Computed values

[DFT-r2SCAN] W42Tc6Si11 (P4mm, no. 99): formation energy = -0.1 eV/atom
[G₀W₀@r2SCAN] Cs4MgS3 (P-1, no. 2): theoretical band gap by G0W0 = 4.31 eV